We ran DFT (PBE) on rhombohedral Y3InN4 (yttrium indium nitride) [R-3m] (+2.4% (0001) biaxial strain, out-of-plane dimension fixed) and found that its E(ε) − E(0) is 19.43 meV atom⁻¹ and its mean in-plane stress σ_∥ (positive = tensile) is 8.601 GPa.